Computed values

Calculations on ordered MgSe0.2S0.8 (space group #166) with DD-RSH-CAM with spin-orbit coupling yield a calculated band gap Eg of 3.4 eV.
Calculations on olivine-type calcium orthogermanate with DD-r2SCANH with spin-orbit coupling yield a calculated band gap Eg of 7.3 eV.
With HSE, we obtain for BaLa2ZnS5 (space group #140) a calculated band gap Eg of 2.3 eV.
With DD-r2SCANH with spin-orbit coupling, we obtain for Pd2Se3 (space group #59) a calculated band gap Eg of 0.7 eV.